1. CaCd(SO₄)₂ (space group I4̄m2): r2SCAN meta-GGA density 3.91 g/cm³, energy above competing phases 29 meV/atom, cohesive energy 4.55 eV/atom
2. strontium nickel ruthenium oxide (Sr₂NiRuO₆) (space group I4/m): r2SCAN meta-GGA (remark: the magnetic order is undecided) net magnetic moment 0.40 μB per atom
3. Y₆BiTe₇I₇ (space group R32): r2SCAN+D4 barrier to sliding 0.15 meV/Å², barrier to sliding, at the harder gap if there are two 0.80 meV/Å²
4. ThHf2N3 (space group P-3m1): r2SCAN meta-GGA shear modulus 164 GPa, Young's modulus 398 GPa